Computed values

AlV3O9 (space group C2/c) | r²SCAN+U | shear elastic modulus 35 GPa | elastic modulus 85 GPa
Sc3B3N (space group P-3m1), (0001) surface plane | PBEsol | workfunction 4.10 eV